{"compound": "bare amorphous HfO2 substrate", "system": "reaction Mo(CO)6 → MoC6O6* (in which its C bonds to the surface's O), simulation cell cross-section 1.19 nm²", "method": "r2SCAN+rVV10", "remark": "this method missed its lab check on barriers; one patch of a glass that a learned potential made", "activation barrier (from the adsorbed state) [eV]": 0.47, "transition-state energy (relative to the separated reactants) [eV]": -0.71}
{"compound": "bare (110) face of tungsten", "system": "reaction [C4H9S]* + Mo(PhEt)2 → [C4H9S]Mo(PhEt)* + PhEt (Mo(PhEt)2 = bis(ethylbenzene)molybdenum) at a full inhibitor layer of butanethiol (bound by BuSH → C4H9S* + ½ H2; 6.1 per nm²), simulation cell cross-section 1.48 nm²", "method": "optB88-vdW//r2SCAN+rVV10", "remark": "not checked against measurements; from a constrained structure, not a true saddle; its electronic state is in doubt", "activation barrier (from the adsorbed state) [eV]": 9.97}
{"compound": "TiN(111) capped by 1 ML O in the next-layer N positions, with one in three O bearing H", "system": "reaction O-H* + Hf(MeCp)2Me2 → O-Hf(MeCp)Me2* + MeCpH (Hf(MeCp)2Me2 = dimethylbis(methylcyclopentadienyl)hafnium), simulation cell cross-section 1.62 nm²", "method": "optB88-vdW//r2SCAN+rVV10", "remark": "r2SCAN+rVV10 missed its lab check on barriers; a higher saddle may lie on the way; an unconfirmed saddle", "activation barrier (from the adsorbed state) [eV]": 1.42, "transition-state energy (relative to the separated reactants) [eV]": 0.26}
{"compound": "a-SiO2 (4.1 OH/nm²) bearing O-Co(CO)2* formed by O-H* + CpCo(CO)2 → O-Co(CO)2* + CpH", "system": "reaction Co(CO)2* + H2 → CoH(CO)2* + H* (with that H on an atom that held the fragment), simulation cell cross-section 1.45 nm²", "method": "HSE06-D3(BJ)//r2SCAN+rVV10", "remark": "not checked against measurements; a higher saddle may lie on the way; a lower path may exist; one patch of a glass that a learned potential made; other bonds change too; the precursor's own reaction is doubtful; the slab has a lower form", "activation barrier (from the adsorbed state) [eV]": 0.76, "transition-state energy (relative to the separated reactants) [eV]": 0.71}
{"compound": "a-Si3N4 with 4.3 NH2/nm² and 4.3 NH/nm²", "system": "reaction N-H* + Ru(EtCp)2 → N-Ru(EtCp)* + EtCpH (Ru(EtCp)2 = bis(ethylcyclopentadienyl)ruthenium) at a full inhibitor layer of 1,2-ethanedithiol (bound by ethanedithiol + NH2* → C2H5S2* + NH3; 3.4 per nm²), simulation cell cross-section 1.16 nm²", "method": "HSE06-D3(BJ)//r2SCAN+rVV10", "remark": "not checked against measurements; an unconfirmed saddle; crowded by its periodic images; its edge-sharing tetrahedra may be unusually reactive; one patch of a glass that a learned potential made; the reference layer relaxed to a lower form; the slab has a lower form", "activation barrier (from the adsorbed state) [eV]": 3.73}